Q: What does GGA-PBEsol give for tristrontium dibismuthide (Sr3Bi2) in R-3?
A: The softest optical mode frequency at q = 0 (negative if unstable) is 48.41 cm-1.